h-BN (P63/mmc), +1% uniaxial strain along [1-100] by rev-vdW-DF2 -> lowest optical phonon at the zone centre (negative if imaginary) 35.04 cm⁻¹
ZnMgO2 (R-3m), uniaxial [11-20] strain of +3%, laterally clamped by GGA-PBEsol -> lowest optical phonon at the zone centre (negative if imaginary) 101.7 cm⁻¹, mean electronic relative permittivity 4.189, long-wavelength refractive index (mean over directions) 2.047
TaNbSi2 (Amm2) by PET-OMAD-S (machine-learned potential) -> lowest optical phonon at the zone centre (negative if imaginary) 114.6 cm⁻¹
Pt3Sc (Pm-3m), in the unit cell of YPt3 by MACE-MPA-0 (machine-learned potential) -> lowest optical phonon at the zone centre (negative if imaginary) 87.48 cm⁻¹